crystal & case & method & remark & Bader charge of Ti (ground state) [e] & Bader charge of Ti (with the core hole, counting its charge) [e] \\
\hline
TiSi$_{2}$(001) (Strukturbericht C54, clean surface) & surface Ti atom (bonded to H and 8 Si, and to C of the adsorbate; 0.1 Å above the adsorbate-free surface's top heavy atom) beside intact adsorbed GaMe3, coverage = 0.64/nm2 & r2SCAN on r2SCAN+rVV10 geometries & the thin slab distorts; the surface is metastable, as it has a lower form; at best metastable, as a reacted form is lower & 1.29 & 0.89 \\
bare TiN(100) surface & surface Ti atom (bonded to 4 N, and to N of the adsorbate; 0.2 Å below the adsorbate-free surface's top heavy atom; one of 2 alike) beside adsorbed atomic N, coverage = 0.86/nm2 & r2SCAN on r2SCAN+rVV10 geometries & a bond of the surface opens & 1.80 & 1.43 \\